DFT results

PBE+D3(BJ) run on monoclinic Mo4S3Se2Te3 (space group Cm) finished: calculated bandgap = 0.62 eV
PBEsol run on monoclinic hafnium zirconium nitride (HfZr2N3) (space group C2/m), (010) surface plane, 14.4 Å thick film finished: calculated bandgap = 0.00 eV